r²SCAN + SOC predicts that RbSbO5H4 [No. 2] has a SOC-corrected r2SCAN band gap of 4.25 eV.
r²SCAN + SOC gives C12H13N3O2S [No. 2] a SOC-corrected r2SCAN band gap of 3.07 eV.
r²SCAN + SOC predicts that ZrBi3Ag3S8 [No. 166] has a SOC-corrected r2SCAN band gap of 0.59 eV.
r²SCAN + SOC predicts that AgPdI3O9 [No. 2] has a SOC-corrected r2SCAN band gap of 1.81 eV.
r²SCAN + SOC gives GaLiCs2Cl6 [No. 164] a SOC-corrected r2SCAN band gap of 4.02 eV.
r²SCAN + SOC predicts that CeRbON [No. 160] has a SOC-corrected r2SCAN band gap of 1.66 eV.
r²SCAN + SOC gives TlCdIBr2 [P21/m] a SOC-corrected r2SCAN band gap of 2.67 eV.
r²SCAN + SOC gives KSi2P3 [C2/c] a SOC-corrected r2SCAN band gap of 1.23 eV.
r²SCAN + SOC gives HfMgBa2S5 [No. 36] a SOC-corrected r2SCAN band gap of 1.55 eV.
r²SCAN + SOC predicts that rubidium tellurate (Rb2TeO4) [No. 40] has a SOC-corrected r2SCAN band gap of 3.49 eV.
r²SCAN + SOC gives Ag2RbAsO4 [No. 121] a SOC-corrected r2SCAN band gap of 0.90 eV.
r²SCAN + SOC predicts that Ca2MoN3 [P-1] has a SOC-corrected r2SCAN band gap of 1.17 eV.
r²SCAN + SOC predicts that silver hexathiohypodiphosphate (Ag2PS3) [No. 14] has a SOC-corrected r2SCAN band gap of 2.28 eV.
r²SCAN + SOC predicts that AuKH2Cl8 [No. 2] has a SOC-corrected r2SCAN band gap of 1.90 eV.
r²SCAN + SOC predicts that CrB2O6 [No. 72] has a SOC-corrected r2SCAN band gap of 1.66 eV.
r²SCAN + SOC gives C15H20Cl2SiZr [No. 2] a SOC-corrected r2SCAN band gap of 3.08 eV.
r²SCAN + SOC predicts that K2NiS2 [Immm] has a SOC-corrected r2SCAN band gap of 0.95 eV.
r²SCAN + SOC predicts that C4O8N8Cl4 [P21/c] has a SOC-corrected r2SCAN band gap of 1.40 eV.
r²SCAN + SOC predicts that PaHTeSe [No. 160] has a SOC-corrected r2SCAN band gap of 0.83 eV.
r²SCAN + SOC gives Bi3LaTe6 [No. 11] a SOC-corrected r2SCAN band gap of 0.12 eV.
r²SCAN + SOC gives Cd2GeSiAs4 [No. 82] a SOC-corrected r2SCAN band gap of 0.62 eV.
r²SCAN + SOC predicts that C10H14Cl2N2O2Pd [P-1] has a SOC-corrected r2SCAN band gap of 2.61 eV.
r²SCAN + SOC predicts that Rb6NiSi2O8 [P-1] has a SOC-corrected r2SCAN band gap of 1.89 eV.
r²SCAN + SOC predicts that C14H12O10Pb2S2 [No. 14] has a SOC-corrected r2SCAN band gap of 3.13 eV.
r²SCAN + SOC predicts that HfGeSe4 [No. 36] has a SOC-corrected r2SCAN band gap of 0.80 eV.
r²SCAN + SOC predicts that C12H9Br2NO2S [No. 2] has a SOC-corrected r2SCAN band gap of 3.45 eV.
r²SCAN + SOC predicts that BaY2F8 [I-42m] has a SOC-corrected r2SCAN band gap of 7.82 eV.
r²SCAN + SOC predicts that Rb2NaPaS4 [P2/m] has a SOC-corrected r2SCAN band gap of 1.62 eV.
r²SCAN + SOC predicts that CaMgBe2H8 [P-3] has a SOC-corrected r2SCAN band gap of 4.51 eV.
r²SCAN + SOC predicts that gallium fluoride (GaF3) [No. 221] has a SOC-corrected r2SCAN band gap of 5.57 eV. In experiments on GaF3 (R-3c), the band gap is 9.8 eV.
r²SCAN + SOC gives SnNa8Si6O18 [No. 166] a SOC-corrected r2SCAN band gap of 4.87 eV.
r²SCAN + SOC gives Li3RbS2 [No. 12] a SOC-corrected r2SCAN band gap of 3.73 eV.